DFT results

r²SCAN+rVV10 gives RuO4 adsorbed on a full inhibitor layer of acetic acid (bound by AcOH → C2H3O2* + ½ H2; 7.6 per nm²) on bare Ru(0001) (1.57 nm² cell) (remark: the adsorbed precursor is ionized, so this holds only at about one per cell) a shortest oxygen–hydrogen distance, from the molecule to an inhibitor of 2.40 Å, an elevation of the precursor's Ru above the highest non-hydrogen atom of the undisturbed layer of 3.1 Å and a Bader net charge of the adsorbate of -0.58 e.